Simulation summary

Sr2HoNbO6 (I4/m) | G0W0 from r2SCAN (remark: 4f levels left out) | calculated minimum direct gap minus fundamental gap from G0W0, excluding exciton binding 0.00 eV